Relaxed structures from a DFT study of Bi on As's site at the As core of the Frank partial of vacancy type in GaAs (F-43m)

They can include metastable forms and reference structures, such as a clean host or a free molecule. Learned potentials proposed many of the starting structures, and made any amorphous part.

The defect in the dipole's cell (As307BiGa308), relaxed in r2SCAN:
616
Lattice="21.3215 -21.2769 -1.8854 20.0624 21.2769 1.9412 0 0 16.0337" pbc="T T T"
Ga 10.264 -3.706 -0.078
Ga 23.994 -14.358 0.04
As 19.395 -8.512 0.048
Ga 14.823 -7.419 0.035
Ga 7.86 -6.69 0.025
As 21.717 -5.322 0.041
As 14.85 -4.987 0.026
Ga 24.018 -4.557 0.045
Ga 17.194 -4.351 0.037
As 7.897 -4.228 0.008
Ga 3.35 -3.006 0.017
As 24.099 -2.121 0.03
As 17.241 -1.928 0.042
Ga 29.526 -1.675 0.044
Ga 19.556 -1.184 0.038
Ga 26.357 -1.222 0.022
Ga 12.664 -0.849 0.014
As 3.485 -0.528 0.029
As 37.719 -0.346 0.041
As 19.119 -18.345 0.079
Ga 21.509 -17.588 0.078
As 21.622 -15.126 0.056
Ga 16.963 -14.113 0.064
As 24.011 -11.891 0.053
As 17.021 -11.65 0.056
Ga 26.341 -11.073 0.051
Ga 19.37 -10.963 0.056
Ga 12.44 -10.432 0.062
As 26.313 -8.6 0.053
As 12.455 -7.98 0.067
Ga 21.72 -7.77 0.052
Ga 28.518 -7.54 0.08
As 33.086 -7.381 0.081
Ga 35.296 -6.22 0.078
As 28.491 -5.146 0.059
Ga 30.549 -3.846 0.066
As 35.29 -3.703 0.064
Ga 37.652 -2.839 0.057
As 12.712 1.467 0.726
As 11.282 4.817 1.812
As 8.962 -7.603 2.037
Ga 11.312 -7.004 2.041
As 18.302 -5.201 2.045
As 11.325 -4.522 2.033
Ga 20.617 -4.47 2.047
Ga 13.736 -4.174 2.045
As 4.494 -3.882 2.02
Ga 6.878 -3.236 2.026
As 20.685 -2.031 2.034
As 13.708 -1.781 2.042
Ga 22.993 -1.263 2.038
Ga 16.073 -1.088 2.02
As 7.138 -0.744 2.025
As 34.072 -0.29 2.038
Ga 4.803 0.276 1.996
Ga 38.96 0.454 2.042
Ga 31.874 0.996 2.024
As 22.976 1.165 2.023
As 16.23 1.311 2.013
Ga 25.284 1.943 2.023
Ga 18.502 2.094 2.011
As 4.978 2.775 1.975
Ga 7.396 3.525 1.985
As 32.16 3.475 2.011
Ga 34.547 4.027 2.014
As 25.287 4.349 2.008
As 18.477 4.523 1.984
Ga 27.636 4.912 2.007
Ga 13.723 5.257 1.956
Ga 20.78 5.292 1.992
As 7.427 6.106 1.98
As 34.665 6.509 2
As 27.724 7.342 1.993
As 14.012 7.677 1.969
As 20.834 7.728 1.981
Ga 30.105 7.842 1.995
Ga 23.151 8.46 1.985
Ga 16.273 8.577 1.97
As 9.588 10.084 2.033
As 30.132 10.296 1.985
As 23.184 10.9 1.975
As 16.326 11.032 1.98
Ga 11.708 11.416 1.988
Ga 25.525 11.571 1.977
Ga 18.625 11.855 1.977
As 25.558 14.013 1.964
As 18.646 14.314 1.962
Ga 20.981 15.082 1.963
As 21.043 17.541 1.95
As 22.694 -18.419 2.084
Ga 17.95 -17.495 2.082
As 25.143 -15.163 2.062
As 18.085 -15.019 2.066
Ga 20.452 -14.288 2.062
Ga 27.492 -14.319 2.051
As 20.507 -11.825 2.06
As 27.525 -11.796 2.07
As 13.563 -11.355 2.056
Ga 22.849 -11.063 2.059
Ga 15.917 -10.736 2.059
Ga 29.7 -10.519 2.109
As 22.862 -8.602 2.057
As 15.938 -8.287 2.053
As 29.756 -8.067 2.09
Ga 25.173 -7.783 2.06
Ga 18.285 -7.64 2.053
Ga 31.897 -6.719 2.084
As 25.158 -5.327 2.053
Ga 27.399 -4.353 2.066
As 31.886 -4.217 2.071
Ga 34.062 -2.906 2.062
As 27.715 -1.928 2.051
Ga 9.548 7.527 2.093
As 12.644 1.578 3.222
Ga 14.973 2.156 3.902
Ga 10.974 3.479 3.864
As 15.035 4.554 3.916
As 17.512 17.606 3.949
Ga 19.879 18.393 3.949
As 19.974 20.869 3.933
Ga 12.447 -10.418 4.044
As 12.459 -7.965 4.022
Ga 7.866 -6.675 4.044
Ga 17.192 -4.337 4.043
As 7.907 -4.206 4.045
Ga 3.354 -2.981 4.013
As 17.235 -1.914 4.013
Ga 29.528 -1.682 4.017
Ga 19.55 -1.176 4.021
Ga 12.667 -0.734 4.029
As 3.499 -0.496 3.982
As 37.715 -0.35 4.045
Ga 1.166 0.386 3.98
As 30.535 0.505 4.034
Ga 35.366 0.522 4.033
As 26.385 1.15 4.043
As 19.538 1.257 4.043
Ga 21.841 2.008 4.021
As 8.561 2.631 3.992
As 35.627 3.048 4.023
Ga 3.767 3.636 3.968
As 28.73 4.108 4.031
As 21.884 4.442 4.001
Ga 31.121 4.469 4.028
Ga 24.197 5.18 4.022
Ga 17.329 5.352 3.967
As 10.869 6.895 3.995
As 31.219 6.923 4.005
Ga 33.586 7.464 4.007
As 24.265 7.607 3.988
As 17.421 7.784 3.97
Ga 26.608 8.253 3.975
Ga 12.784 8.365 3.963
Ga 19.722 8.573 3.984
As 26.644 10.684 3.975
As 12.915 10.79 3.987
As 19.757 11.021 3.982
Ga 29.02 11.218 3.986
Ga 15.149 11.81 3.978
Ga 22.08 11.774 3.981
As 22.121 14.229 3.968
As 15.165 14.282 3.966
Ga 24.472 14.928 3.973
Ga 17.481 15.139 3.963
As 19.118 -18.349 4.089
Ga 21.507 -17.593 4.09
As 21.598 -15.13 4.075
Ga 23.955 -14.358 4.069
Ga 16.965 -14.119 4.07
As 23.994 -11.891 4.072
As 17.026 -11.656 4.062
Ga 26.314 -11.056 4.073
Ga 19.376 -10.966 4.067
As 26.307 -8.591 4.074
As 19.4 -8.514 4.059
Ga 21.726 -7.775 4.064
Ga 28.52 -7.549 4.101
Ga 14.826 -7.404 4.065
As 33.075 -7.401 4.089
Ga 35.284 -6.235 4.08
As 21.72 -5.327 4.055
As 28.493 -5.155 4.077
As 14.847 -4.969 4.068
Ga 24.024 -4.566 4.062
Ga 30.55 -3.853 4.078
Ga 10.27 -3.665 4.132
As 35.285 -3.714 4.063
Ga 37.645 -2.844 4.064
As 24.098 -2.128 4.051
Ga 26.355 -1.229 4.062
Ga 8.257 0.118 4.102
As 10.344 -1.238 4.76
Ga 28.605 1.821 4.791
Ga 9.537 7.618 5.828
As 7.394 6.201 5.927
As 14.001 7.569 5.925
Ga 27.493 -14.324 6.044
As 8.985 -7.606 6.042
Ga 11.367 -7.115 6.049
As 18.294 -5.203 6.049
As 11.411 -4.685 6.042
Ga 13.737 -4.009 6.044
As 4.475 -3.871 6.021
Ga 6.84 -3.186 6.032
As 20.648 -2.035 6.039
As 13.836 -1.553 6.038
Ga 22.961 -1.27 6.044
Ga 16.186 -1.024 6.021
As 6.928 -0.651 6.033
As 34.13 -0.325 6.047
Ga 4.673 0.331 6.001
Ga 38.965 0.449 6.05
Ga 31.933 0.872 6.035
As 22.927 1.158 6.025
As 16.008 1.38 6.018
Ga 25.205 1.911 6.029
Ga 18.349 2.115 6.016
As 4.964 2.816 5.971
As 32.157 3.408 6.021
Ga 7.383 3.638 5.967
Ga 34.533 4.016 6.025
As 25.32 4.337 6.012
As 18.452 4.54 5.988
Ga 27.657 5.048 6.011
Ga 13.855 5.123 5.961
Ga 20.765 5.283 5.998
As 34.666 6.501 6.014
As 27.713 7.442 5.998
As 20.847 7.723 5.982
Ga 30.111 7.862 6.002
Ga 16.252 8.529 5.975
Ga 23.161 8.464 5.99
As 9.541 10.088 5.993
As 30.142 10.312 5.992
As 23.193 10.904 5.985
As 16.297 10.993 5.977
Ga 11.684 11.393 5.978
Ga 25.538 11.558 5.987
Ga 18.602 11.842 5.98
As 25.569 14.009 5.978
As 18.636 14.305 5.967
Ga 20.976 15.084 5.967
As 21.046 17.546 5.953
As 22.697 -18.42 6.097
Ga 17.947 -17.495 6.09
As 25.142 -15.163 6.077
As 18.081 -15.018 6.08
Ga 20.445 -14.288 6.082
As 20.511 -11.825 6.077
As 27.508 -11.808 6.089
As 13.553 -11.335 6.061
Ga 22.854 -11.063 6.085
Ga 15.917 -10.753 6.065
Ga 29.689 -10.571 6.113
As 22.867 -8.603 6.076
As 15.941 -8.309 6.056
As 29.77 -8.111 6.104
Ga 25.181 -7.789 6.089
Ga 18.282 -7.641 6.059
Ga 31.897 -6.734 6.093
As 25.164 -5.333 6.075
Ga 20.608 -4.472 6.052
Ga 27.417 -4.384 6.098
As 31.887 -4.227 6.083
Ga 34.076 -2.931 6.069
As 27.733 -1.951 6.073
As 12.035 3.5 6.094
As 10.376 -1.212 7.288
Ga 28.603 1.822 7.264
As 10.676 6.936 7.815
Ga 10.276 -3.641 7.941
Ga 8.334 0.199 7.905
Ga 10.71 4.413 7.934
Ga 12.828 8.227 7.923
As 19.997 20.871 7.94
Ga 14.823 -7.405 8.043
Ga 7.873 -6.672 8.035
As 14.846 -4.969 8.022
Ga 17.188 -4.331 8.046
As 7.918 -4.203 8.011
Ga 3.357 -2.976 8.024
As 24.09 -2.122 8.049
As 17.226 -1.906 8.047
Ga 19.543 -1.174 8.048
Ga 26.348 -1.223 8.043
Ga 12.7 -0.628 8.031
As 3.5 -0.49 8.026
Ga 1.165 0.385 8.016
As 30.529 0.503 8.033
As 26.383 1.156 8.023
As 19.538 1.258 7.995
Ga 21.84 2.009 8.023
As 8.594 2.811 7.969
As 35.626 3.043 8.029
Ga 3.773 3.637 7.978
As 28.728 4.116 7.998
As 21.883 4.443 8.005
As 15.091 4.522 7.999
Ga 31.121 4.47 8.007
Ga 24.195 5.181 7.996
Ga 17.366 5.347 8.017
As 31.218 6.924 8.005
Ga 33.582 7.479 8.011
As 24.268 7.608 7.997
As 17.447 7.779 7.968
Ga 26.611 8.251 8.019
Ga 19.74 8.576 7.981
As 12.883 10.692 7.964
As 26.647 10.682 8
As 19.756 11.024 7.981
Ga 29.02 11.218 7.995
Ga 15.119 11.77 7.97
Ga 22.08 11.778 7.984
As 22.119 14.233 7.973
As 15.149 14.256 7.968
Ga 24.468 14.936 7.973
Ga 17.47 15.127 7.967
As 17.509 17.599 7.955
Ga 19.882 18.394 7.955
As 19.117 -18.347 8.096
Ga 21.505 -17.59 8.096
As 21.61 -15.129 8.09
Ga 23.975 -14.361 8.093
Ga 16.964 -14.116 8.084
As 24.011 -11.896 8.099
As 17.024 -11.653 8.074
Ga 26.343 -11.081 8.118
Ga 19.372 -10.964 8.077
Ga 12.441 -10.426 8.075
As 26.324 -8.613 8.102
As 19.396 -8.512 8.067
As 12.457 -7.972 8.078
Ga 21.72 -7.771 8.073
Ga 28.562 -7.617 8.141
As 33.08 -7.437 8.087
Ga 35.285 -6.25 8.088
As 21.713 -5.323 8.06
As 28.52 -5.205 8.108
Ga 24.014 -4.559 8.069
Ga 30.552 -3.86 8.092
As 35.286 -3.725 8.077
Ga 37.645 -2.85 8.072
Ga 29.526 -1.688 8.062
As 37.714 -0.355 8.056
Ga 35.365 0.517 8.057
Ga 14.94 2.12 8.134
As 12.589 1.704 8.781
Ga 9.455 7.543 9.783
As 7.368 6.136 9.934
As 14.085 7.667 9.929
As 8.966 -7.602 10.046
As 11.327 -4.516 10.04
Ga 13.736 -4.153 10.035
As 4.506 -3.869 10.023
Ga 6.891 -3.211 10.01
As 20.675 -2.025 10.044
As 13.704 -1.759 10.012
Ga 16.072 -1.079 10.045
As 7.167 -0.703 9.974
Ga 4.813 0.283 10.004
Ga 31.874 0.993 10.04
As 22.97 1.171 10.032
As 16.242 1.319 10.021
Ga 25.278 1.95 10.035
Ga 18.512 2.094 10.028
As 4.97 2.784 9.992
As 32.159 3.472 10.027
Ga 7.375 3.558 9.965
Ga 34.547 4.025 10.03
As 25.281 4.355 10.019
As 18.496 4.523 10.019
Ga 27.633 4.913 10.021
Ga 13.998 5.263 10.023
Ga 20.794 5.294 10.017
As 34.666 6.508 10.017
As 27.725 7.343 10.009
As 20.854 7.731 9.989
Ga 30.107 7.842 10.011
Ga 23.166 8.466 9.998
Ga 16.334 8.592 9.962
As 9.566 10.003 9.989
As 30.135 10.296 10
As 23.195 10.907 9.989
As 16.312 11.033 9.977
Ga 11.709 11.347 9.971
Ga 25.535 11.581 9.991
Ga 18.619 11.862 9.982
As 25.571 14.026 9.977
As 18.645 14.318 9.973
Ga 20.984 15.092 9.975
As 21.05 17.551 9.963
As 22.69 -18.427 10.101
Ga 17.949 -17.497 10.1
As 25.168 -15.19 10.099
As 18.084 -15.02 10.089
Ga 27.543 -14.4 10.084
Ga 20.45 -14.29 10.093
As 27.548 -11.878 10.139
As 20.506 -11.826 10.085
As 13.561 -11.355 10.068
Ga 22.847 -11.063 10.094
Ga 15.915 -10.735 10.072
As 22.86 -8.602 10.08
As 15.934 -8.284 10.06
As 29.82 -8.237 10.149
Ga 25.172 -7.785 10.091
Ga 18.28 -7.635 10.065
Ga 11.314 -6.998 10.051
Ga 31.909 -6.768 10.097
As 25.157 -5.329 10.074
As 18.295 -5.195 10.052
Ga 20.609 -4.464 10.059
Ga 27.402 -4.364 10.079
As 31.896 -4.254 10.082
Ga 34.065 -2.92 10.073
As 27.708 -1.936 10.062
Ga 22.982 -1.257 10.051
As 34.07 -0.298 10.053
Ga 38.957 0.452 10.054
Ga 29.781 -10.75 10.186
As 11.594 4.694 10.314
As 12.767 1.436 11.292
As 10.897 6.752 11.551
Ga 12.902 8.279 11.928
As 19.97 20.864 11.945
As 12.458 -7.971 12.032
Ga 7.861 -6.686 12.049
As 7.9 -4.221 12.037
Ga 3.35 -3.001 12.017
As 17.238 -1.92 12.03
Ga 29.528 -1.687 12.031
Ga 19.553 -1.179 12.041
As 3.487 -0.525 11.972
Ga 1.163 0.379 11.989
As 30.534 0.502 12.049
Ga 35.366 0.52 12.047
Ga 21.85 2.009 12.039
Ga 15.043 2.127 11.954
As 8.542 2.507 11.966
Ga 11.021 2.989 11.986
As 35.626 3.047 12.039
Ga 3.765 3.607 11.993
As 28.729 4.109 12.044
As 21.893 4.443 12.026
As 15.096 4.524 12.043
Ga 31.12 4.469 12.042
Ga 24.203 5.182 12.041
Ga 17.386 5.347 12.027
As 31.217 6.923 12.021
Ga 33.584 7.464 12.022
As 24.266 7.609 12.008
As 17.457 7.781 11.97
Ga 26.609 8.255 11.992
Ga 19.752 8.577 11.992
As 12.881 10.729 11.997
As 26.646 10.686 11.99
As 19.76 11.026 11.986
Ga 29.022 11.219 11.999
Ga 15.132 11.775 11.983
Ga 22.084 11.781 11.99
As 22.127 14.236 11.979
As 15.157 14.258 11.978
Ga 24.48 14.938 11.982
Ga 17.476 15.126 11.976
As 17.508 17.596 11.963
Ga 19.876 18.388 11.962
As 19.121 -18.347 12.107
Ga 21.512 -17.596 12.109
As 21.619 -15.133 12.097
Ga 23.987 -14.367 12.101
Ga 16.96 -14.118 12.088
As 24.009 -11.899 12.096
As 17.018 -11.653 12.077
Ga 26.337 -11.079 12.12
Ga 19.366 -10.963 12.083
Ga 12.446 -10.422 12.056
As 26.316 -8.609 12.093
As 19.392 -8.511 12.072
Ga 21.716 -7.768 12.078
Ga 28.538 -7.582 12.099
Ga 14.824 -7.407 12.07
As 33.106 -7.363 12.11
Ga 35.313 -6.212 12.095
As 21.711 -5.321 12.066
As 28.506 -5.179 12.073
As 14.847 -4.973 12.06
Ga 24.012 -4.556 12.072
Ga 17.192 -4.343 12.058
Ga 30.553 -3.86 12.077
Ga 10.268 -3.707 12.146
As 35.296 -3.7 12.078
Ga 37.655 -2.837 12.079
As 24.091 -2.12 12.06
Ga 26.348 -1.223 12.067
Ga 12.68 -0.853 12.061
As 37.718 -0.345 12.061
Ga 8.23 0.021 12.099
As 26.383 1.155 12.051
As 19.55 1.253 12.058
As 10.339 -1.291 12.781
Ga 28.604 1.821 12.804
Ga 9.905 5.947 13.639
As 7.416 5.848 13.914
As 4.452 -3.902 14.035
Ga 6.819 -3.257 14.036
As 6.884 -0.75 14.019
Ga 4.626 0.239 14.016
Ga 31.933 0.875 14.049
As 22.931 1.158 14.044
As 16.054 1.344 14.05
Ga 25.209 1.911 14.045
Ga 18.389 2.103 14.043
As 4.918 2.697 13.992
Ga 7.331 3.368 13.985
As 32.156 3.41 14.035
Ga 34.532 4.017 14.04
As 11.539 4.143 14.049
As 25.326 4.337 14.03
As 18.478 4.529 14.04
Ga 27.661 5.049 14.026
Ga 13.845 5.181 14.023
Ga 20.787 5.283 14.031
As 34.662 6.501 14.03
As 27.711 7.444 14.016
As 14.059 7.61 13.95
As 20.843 7.724 14.008
Ga 30.109 7.862 14.019
Ga 23.159 8.463 14.011
Ga 16.317 8.551 13.967
As 30.14 10.312 14.008
As 23.188 10.902 13.999
As 16.308 11.011 13.989
Ga 11.756 11.458 14.028
Ga 25.533 11.554 14.001
Ga 18.613 11.848 13.987
As 25.562 14.004 13.99
As 18.64 14.309 13.982
Ga 20.978 15.08 13.98
As 21.042 17.54 13.966
As 22.705 -18.421 14.116
Ga 17.948 -17.493 14.107
As 25.228 -15.178 14.078
As 18.081 -15.016 14.094
Ga 27.64 -14.379 14.083
Ga 20.446 -14.289 14.093
As 20.504 -11.824 14.087
As 27.587 -11.838 14.093
As 13.549 -11.334 14.078
Ga 22.845 -11.059 14.09
Ga 15.912 -10.75 14.081
As 22.86 -8.598 14.082
As 15.936 -8.306 14.07
As 29.77 -8.083 14.117
Ga 25.171 -7.778 14.087
As 8.975 -7.612 14.057
Ga 18.279 -7.644 14.076
Ga 11.363 -7.145 14.065
Ga 31.901 -6.714 14.112
As 25.159 -5.323 14.075
As 18.293 -5.207 14.065
As 11.412 -4.724 14.055
Ga 20.606 -4.473 14.07
Ga 27.408 -4.365 14.074
As 31.885 -4.21 14.091
Ga 13.748 -4.077 14.061
Ga 34.079 -2.923 14.085
As 20.653 -2.037 14.057
As 27.736 -1.937 14.061
As 13.857 -1.635 14.059
Ga 22.965 -1.269 14.061
Ga 16.201 -1.063 14.054
As 34.132 -0.321 14.063
Ga 38.97 0.452 14.066
As 9.753 10.014 14.147
Ga 29.755 -10.534 14.167
As 10.328 -1.291 15.306
Ga 28.604 1.826 15.277
Bi 10.524 7.678 15.554
Ga 8.212 0.021 15.947
Ga 1.167 0.383 16.036
As 30.531 0.513 16.048
As 19.551 1.248 16.028
As 26.387 1.156 16.04
Ga 21.852 2.005 16.048
As 8.518 2.5 16.014
As 35.626 3.047 16.046
Ga 3.788 3.617 15.998
As 28.73 4.119 16.015
As 21.897 4.439 16.032
As 15.018 4.537 16.045
Ga 31.122 4.471 16.024
Ga 24.206 5.178 16.018
Ga 17.326 5.348 16.027
As 31.217 6.925 16.022
Ga 33.579 7.479 16.028
As 24.263 7.605 16.019
As 17.416 7.78 16.003
Ga 26.606 8.249 16.038
Ga 13.061 8.501 15.953
Ga 19.72 8.568 16.006
As 26.64 10.679 16.017
As 12.997 10.894 16.021
As 19.745 11.016 15.998
Ga 29.013 11.213 16.012
Ga 22.069 11.766 16.001
Ga 15.222 11.872 16.008
As 22.105 14.218 15.99
As 15.193 14.328 15.991
Ga 24.453 14.913 15.989
Ga 17.507 15.163 15.988
As 17.527 17.624 15.973
Ga 19.895 18.402 15.973
As 20.003 20.875 15.957
Ga 35.368 0.522 16.074
Ga 15.014 2.142 16.13
Ga 10.961 3.115 16.177
